Calculated properties

Task: estimate the r2SCAN result for Cu3VSe2Te2 (No. 35) (P1 configuration).
Answer: mean atomic volume 24 A^3/atom

Task: estimate the PBEsol result for Ni9PdSn2 (P4/mmm).
Answer: net magnetic moment μ 0.2 μB/atom

Task: estimate the EV93 result for MnFe (No. 187) (P-6m2 chemical order, 64% hetero-pairs).
Answer: density of electronic states g(E) within roughly 0.2 eV on either side of the Fermi level 0.621 states/eV per atom, spin polarisation near the Fermi level -23.70 % and largest single-site spin moment (m_max) 3.540 μ_B

Task: estimate the r2SCAN result for ZrWMo2S8 (No. 187).
Answer: density of electronic states g(E) within roughly 0.4 eV on either side of the Fermi level 0.121 states/eV per atom

Q: What does r2SCAN give for Sr2SbTaO6 (C2/m) (at 6 GPa)?
A: The theoretical density is 6.901 g/cc, the mean nearest-neighbor separation is 2.103 Å and the minimum Ta–neighbor distance d_min is 1.982 Å.

Q: What does SevenNet-0 (machine-learned potential) give for InAl7As7P (No. 8) ((100) biaxial strain, ε = +1.5%)?
A: The strain energy is 4.328 meV per atom and the average of the two in-plane principal stresses (tension taken as positive) is 1.900 GPa.

Q: What does WC give for UIrGa5 (No. 123)?
A: The density of electronic states g(E) within roughly 0.2 eV on either side of the Fermi level is 0.569 states/eV per atom.

Q: What does SevenNet-l3i5 (machine-learned potential) give for Mg2Pd2Ga3 (No. 12)?
A: The modulus of rigidity (Hill average) is 15.84 GPa, the VRH-averaged elastic modulus E is 44.62 GPa, the polycrystalline Poisson's ratio ν (Hill average) is 0.408, the isotropic aggregate V_P is 3.999 km s⁻¹, the S-wave velocity of the polycrystalline material is 1.574 km s⁻¹ and the elastic Debye temperature θ_D is 204.7 K.

Task: estimate the M05-2X result for RbCrVCl6 (No. 163).
Answer: net magnetic moment μ 0.7 μB/atom

Q: What does PBE0 give for Ag4Cd2Si2SeSTe6 (No. 1)?
A: The calculated direct band gap is 1.700 eV.

Q: What does PBEsol give for NiPtCuAl3 (No. 25)?
A: The density of electronic states g(E) within roughly 0.2 eV on either side of the Fermi level is 0.432 states/eV per atom.

Task: estimate the HISS result for CaTl2Bi2 (No. 139).
Answer: calculated E_g 0.0 eV